Computed values

Within r2SCAN, NaCuCd2F8 (Cmmm) is found to have a ⟨q<sub>Bader</sub>⟩(Na) of 0.91 e, a ⟨q<sub>Bader</sub>⟩(Cu) of 1.77 e, a ⟨q<sub>Bader</sub>⟩(Cd) of 1.53 e and a ⟨q<sub>Bader</sub>⟩(F) of -0.72 e.
C<sub>4</sub>H<sub>12</sub>ORe (C2/c) was studied in r2SCAN+rVV10, where its ⟨q<sub>Bader</sub>⟩(Re) equals 1.98 e, its ⟨q<sub>Bader</sub>⟩(H) equals 0.03 e, its ⟨q<sub>Bader</sub>⟩(C) equals -0.37 e and its ⟨q<sub>Bader</sub>⟩(O) equals -0.90 e.
Ru2 Sc4 Sn5 (P2/m) was studied in r2SCAN, where its ⟨q<sub>Bader</sub>⟩(Sc) equals 1.48 e, its ⟨q<sub>Bader</sub>⟩(Ru) equals -1.54 e and its ⟨q<sub>Bader</sub>⟩(Sn) equals -0.57 e.
Bi1 Ca1 Li1 (Pnma) was studied in r2SCAN+rVV10, where its ⟨q<sub>Bader</sub>⟩(Li) equals 0.85 e, its ⟨q<sub>Bader</sub>⟩(Ca) equals 1.38 e and its ⟨q<sub>Bader</sub>⟩(Bi) equals -2.24 e.
Within r2SCAN, Al3 Pt1 V12 (Pmmm) is found to have a ⟨q<sub>Bader</sub>⟩(V) of 0.29 e, a ⟨q<sub>Bader</sub>⟩(Pt) of -2.31 e and a ⟨q<sub>Bader</sub>⟩(Al) of -0.39 e.
β-AuSe (C2/m) was studied in r2SCAN+rVV10, where its ⟨q<sub>Bader</sub>⟩(Au) equals 0.10 e and its ⟨q<sub>Bader</sub>⟩(Se) equals -0.10 e.
Ag1 Ca1 Ga2 Pt1 (P4/nmm) was studied in r2SCAN, where its ⟨q<sub>Bader</sub>⟩(Ca) equals 1.45 e, its ⟨q<sub>Bader</sub>⟩(Pt) equals -1.55 e, its ⟨q<sub>Bader</sub>⟩(Ag) equals -0.46 e and its ⟨q<sub>Bader</sub>⟩(Ga) equals 0.28 e.
Within r2SCAN+rVV10, Br1 F1 Tl1 (Pm) is found to have a ⟨q<sub>Bader</sub>⟩(Tl) of 1.16 e, a ⟨q<sub>Bader</sub>⟩(Br) of -0.43 e and a ⟨q<sub>Bader</sub>⟩(F) of -0.73 e.
Within r2SCAN, Ga1 Ir4 Y4 (C2/m) is found to have a ⟨q<sub>Bader</sub>⟩(Y) of 1.69 e, a ⟨q<sub>Bader</sub>⟩(Ir) of -1.74 e and a ⟨q<sub>Bader</sub>⟩(Ga) of 0.21 e.
Within r2SCAN, Co1 Sn2 Y6 (Imm2) is found to have a ⟨q<sub>Bader</sub>⟩(Y) of 1.27 e, a ⟨q<sub>Bader</sub>⟩(Co) of -2.96 e and a ⟨q<sub>Bader</sub>⟩(Sn) of -2.34 e.
Dy1 Po1 (Fm-3m) was studied in r2SCAN+rVV10, where its ⟨q<sub>Bader</sub>⟩(Dy) equals 1.47 e and its ⟨q<sub>Bader</sub>⟩(Po) equals -1.47 e.
K1 Li1 Mo1 O4 (Cc) was studied in r2SCAN, where its ⟨q<sub>Bader</sub>⟩(K) equals 0.89 e, its ⟨q<sub>Bader</sub>⟩(Li) equals 0.90 e, its ⟨q<sub>Bader</sub>⟩(Mo) equals 2.70 e and its ⟨q<sub>Bader</sub>⟩(O) equals -1.12 e.
ScNi2Ga3 (P6/mmm) was studied in r2SCAN, where its ⟨q<sub>Bader</sub>⟩(Sc) equals 1.60 e, its ⟨q<sub>Bader</sub>⟩(Ni) equals -0.58 e and its ⟨q<sub>Bader</sub>⟩(Ga) equals -0.15 e.
tetragonal CsSnBr<sub>3</sub> was studied in r2SCAN+rVV10, where its ⟨q<sub>Bader</sub>⟩(Cs) equals 0.88 e, its ⟨q<sub>Bader</sub>⟩(Sn) equals 1.18 e and its ⟨q<sub>Bader</sub>⟩(Br) equals -0.69 e.
Within r2SCAN+U+rVV10, Br6 Cr1 Cs2 Pb1 (I4/mmm) is found to have a ⟨q<sub>Bader</sub>⟩(Cs) of 0.87 e, a ⟨q<sub>Bader</sub>⟩(Pb) of 1.20 e, a ⟨q<sub>Bader</sub>⟩(Cr) of 1.30 e and a ⟨q<sub>Bader</sub>⟩(Br) of -0.71 e.
Within r2SCAN, Ba2 In5 Mg3 (Ibam) is found to have a ⟨q<sub>Bader</sub>⟩(Ba) of 1.21 e, a ⟨q<sub>Bader</sub>⟩(Mg) of 1.29 e and a ⟨q<sub>Bader</sub>⟩(In) of -1.26 e.
Cl6 Ga1 Pu1 Rb2 (P2<sub>1</sub>/c) was studied in r2SCAN+U, where its ⟨q<sub>Bader</sub>⟩(Rb) equals 0.88 e, its ⟨q<sub>Bader</sub>⟩(Ga) equals 0.77 e, its ⟨q<sub>Bader</sub>⟩(Pu) equals 2.05 e and its ⟨q<sub>Bader</sub>⟩(Cl) equals -0.76 e.
Within r2SCAN+rVV10, Ir1 P1 S3 Se1 (C2/m) is found to have a ⟨q<sub>Bader</sub>⟩(Ir) of 0.51 e, a ⟨q<sub>Bader</sub>⟩(P) of 1.15 e, a ⟨q<sub>Bader</sub>⟩(Se) of -0.14 e and a ⟨q<sub>Bader</sub>⟩(S) of -0.50 e.
Cu2 Y1 Zn10 (Fmmm) was studied in r2SCAN, where its ⟨q<sub>Bader</sub>⟩(Y) equals 1.63 e, its ⟨q<sub>Bader</sub>⟩(Cu) equals -0.30 e and its ⟨q<sub>Bader</sub>⟩(Zn) equals -0.10 e.
Within r2SCAN, Ba3 Ga2 Pd2 (Immm) is found to have a ⟨q<sub>Bader</sub>⟩(Ba) of 1.14 e, a ⟨q<sub>Bader</sub>⟩(Pd) of -1.26 e and a ⟨q<sub>Bader</sub>⟩(Ga) of -0.44 e.
In1 Ti1 Zr6 (P4/mmm) was studied in r2SCAN, where its ⟨q<sub>Bader</sub>⟩(Zr) equals 0.21 e, its ⟨q<sub>Bader</sub>⟩(Ti) equals 0.21 e and its ⟨q<sub>Bader</sub>⟩(In) equals -1.48 e.
Within r2SCAN, Sr2Cr3As2O2 (I4/mmm) is found to have a ⟨q<sub>Bader</sub>⟩(Sr) of 1.49 e, a ⟨q<sub>Bader</sub>⟩(Cr) of 0.94 e, a ⟨q<sub>Bader</sub>⟩(As) of -1.48 e and a ⟨q<sub>Bader</sub>⟩(O) of -1.42 e.
Ga1 I6 Tl5 (C2/m) was studied in r2SCAN+rVV10, where its ⟨q<sub>Bader</sub>⟩(Tl) equals 0.58 e, its ⟨q<sub>Bader</sub>⟩(Ga) equals 0.57 e and its ⟨q<sub>Bader</sub>⟩(I) equals -0.58 e.
V3Cr2Ru3 (Immm) was studied in r2SCAN, where its ⟨q<sub>Bader</sub>⟩(V) equals 1.00 e, its ⟨q<sub>Bader</sub>⟩(Cr) equals 0.19 e and its ⟨q<sub>Bader</sub>⟩(Ru) equals -1.13 e.